Crystal  System  Method  Remark  Result
(100) face of bare copper  ordered monolayer of the phosphonic acid C4H11O3P (R-PO(OH)2 → RPO3H* + ½ H2, R = butyl)  optB88-vdW on rev-vdW-DF2 geometries  not checked against measurements; a small difference, which magnifies errors; at one density or more, a proton has passed between the heads, so the equation gives their average form  reaction energy per added molecule (on going from 4.51 to 5.26 per nm², negative if favourable) -2.1 eV
(110) face of bare molybdenum  ordered monolayer of the carboxylic acid C11H5F17O2 (R-COOH → RCOO* + ½ H2, R = 1H,1H,2H,2H-perfluorodecyl)  optB88-vdW on rev-vdW-DF2 geometries  not checked against measurements; a small difference, which magnifies errors; at one density or more, a carboxylate has bent over, and binds through its carbon too  reaction energy per added molecule (on going from 2.38 to 2.86 per nm², negative if favourable) -3.1 eV; reaction energy per added molecule (on going from 2.86 to 3.58 per nm², negative if favourable) -3.4 eV
bare ruthenium(0001)  inhibitor layer of butylphosphonic acid (bound by BuPO3H2 → PC4H10O3* + ½ H2), 1.57 nm² supercell  optB88-vdW//r2SCAN+rVV10  r2SCAN+rVV10 missed its lab check on layers' densities and losses  reaction energy per added molecule (from 0 to 0.6 per nm²) -2.03 eV; reaction energy per added molecule (from 0.6 to 1.3 per nm²) -2.69 eV; reaction energy per added molecule (from 1.3 to 1.9 per nm²) -2.57 eV; reaction energy per added molecule (from 1.9 to 2.5 per nm²) -2.20 eV; reaction energy per added molecule (from 2.5 to 3.2 per nm²) -2.50 eV; reaction energy per added molecule (from 3.2 to 3.8 per nm²) -2.51 eV
bare tungsten(110)  inhibitor layer of C6H6 (bound by C6H6 → C6H5* + ½ H2), 1.48 nm² supercell  r2SCAN+rVV10  this method missed its lab check on layers' densities and losses  reaction energy per added molecule (from 0 to 0.7 per nm²) -2.03 eV; reaction energy per added molecule (from 0.7 to 1.3 per nm²) -2.10 eV; reaction energy per added molecule (from 1.3 to 2 per nm²) -2.11 eV; reaction energy per added molecule (from 2 to 2.7 per nm²) -1.09 eV; reaction energy per added molecule (from 2.7 to 3.4 per nm²) 0.58 eV
pristine (001) facet of monoclinic-phase HfO2  ordered monolayer of the thiol C12H10S (R-SH → RS* + H*, R = biphenyl-4-yl, H* on a surface anion)  rev-vdW-DF2  not checked against measurements; a small difference, which magnifies errors; at one density or more, includes a rearrangement of the surface  reaction energy per added molecule (on going from 2.53 to 3.79 per nm², negative if favourable) -1.7 eV
methylated amorphous SiO2 (a model of SiOCH), with 2.8 Si-CH3 and 1.4 OH per nm²  inhibitor layer of acetic acid (bound by AcOH + OH* → C2H3O2* + H2O), 1.45 nm² cell  r2SCAN+rVV10  this method missed its lab check on layers' densities and losses; another form might fill its gaps; one patch of a glass that a learned potential made; the slab may have a lower form  reaction energy per added molecule (from 0 to 0.7 per nm²) 0.01 eV; reaction energy per added molecule (from 0.7 to 1.4 per nm²) 0.78 eV
OH-terminated amorphous Al2O3 (7.2 OH nm⁻²)  inhibitor layer of (tert-butyl)(dimethylamino)dimethylsilane (bound by SiMe2(tBu)(NMe2) + H* → SiC6H15* + C2H7N), 1.11 nm² supercell  r2SCAN+rVV10  this method missed its lab check on layers' densities and losses; one patch of a glass that a learned potential made; the slab has a lower form; this layer may not form  reaction energy per added molecule (from 0 to 0.9 per nm²) -1.30 eV; reaction energy per added molecule (from 0.9 to 1.8 per nm²) -1.22 eV; reaction energy per added molecule (from 1.8 to 2.7 per nm²) -0.06 eV
TiN(100) (clean surface)  inhibitor layer of butanoic acid (bound by nPrCOOH → C4H7O2* + ½ H2), 1.78 nm² supercell  rev-vdW-DF2//r2SCAN+rVV10  r2SCAN+rVV10 missed its lab check on layers' densities and losses; its electronic state is in doubt  reaction energy per added molecule (from 0 to 0.6 per nm²) -2.30 eV; reaction energy per added molecule (from 0.6 to 1.1 per nm²) -2.37 eV; reaction energy per added molecule (from 1.1 to 1.7 per nm²) -2.38 eV; reaction energy per added molecule (from 1.7 to 2.2 per nm²) -2.44 eV; reaction energy per added molecule (from 2.2 to 3.4 per nm²) -2.47 eV; reaction energy per added molecule (from 3.4 to 3.9 per nm²) -2.31 eV
amorphous TiO2 with 4.1 OH per nm²  inhibitor layer of butylphosphonic acid (bound by BuPO3H2 + OH* → PC4H10O3* + H2O), 1.46 nm² cell  ωB97M-V//r2SCAN+rVV10  r2SCAN+rVV10 missed its lab check on layers' densities and losses; one patch of a glass that a learned potential made  reaction energy per added molecule (from 0 to 0.7 per nm²) -1.59 eV; reaction energy per added molecule (from 0.7 to 1.4 per nm²) -1.25 eV; reaction energy per added molecule (from 1.4 to 2 per nm²) -1.15 eV; reaction energy per added molecule (from 2 to 2.7 per nm²) -1.65 eV; reaction energy per added molecule (from 2.7 to 3.4 per nm²) -1.17 eV; reaction energy per added molecule (from 3.4 to 4.1 per nm²) -0.13 eV